Simulation summary

compound, space group, system, theory, result
lanthanum yttrium lutetium oxide La2YLuO6, "Pm, monoclinic", +3% axial strain in the [100] direction, DFT-PBE, maximum first-shell bond length around lutetium 2.388 Å; mean strain normal to the load axis -0.702 %
Cl1 Lu1 O3 Ti1, "C2/m, monoclinic", ε_biax = -0.8% in the (010) plane, DFT-PBE, maximum first-shell bond length around lutetium 2.391 Å; ε⊥ (normal to the (010) plane) 0.561 %